Task: estimate the rev-vdW-DF2//r²SCAN+rVV10 result for the reaction O-Zr(NEtMe)(OH)2* + H2O → O-Zr(OH)3* + HNEtMe (co-reactant's ligand exchange; following O-H* + Zr(NEtMe)4 → O-Zr(NEtMe)3* + HNEtMe and then O-Zr(NEtMe)3* + H2O → O-Zr(NEtMe)2(OH)* + HNEtMe and then O-Zr(NEtMe)2(OH)* + H2O → O-Zr(NEtMe)(OH)2* + HNEtMe; the grafted Zr is bonded to one O and one OH of the surface) on α-cristobalite SiO2(101) with 4.9 single silanols per nm² (1.63 nm² cell) (remark: r2SCAN+rVV10 missed its lab check on barriers).
Answer: intrinsic activation energy (adsorbed state to transition state) 0.13 eV, relative energy of the TS (separated reactants = 0) -0.50 eV, reverse barrier from the adsorbed products 1.02 eV and maximum rise in energy from any state to a later one on the full reaction and desorption profile 0.99 eV

Q: What does r²SCAN+rVV10 give for the reaction CH3(g) + H* → CH4(g) (abstraction by a radical) at a surface Ge atom next to Ge on H/Si(001)-(2×1) surface (periodic cell with a 2.36 nm² cross section) (remark: this method missed its lab check on barriers)?
A: The intrinsic activation energy (adsorbed state to transition state) is 0.04 eV, the relative energy of the TS (separated reactants = 0) is -0.09 eV, the reverse barrier from the adsorbed products is 1.48 eV and the maximum rise in energy from any state to a later one on the full reaction and desorption profile is 0.11 eV.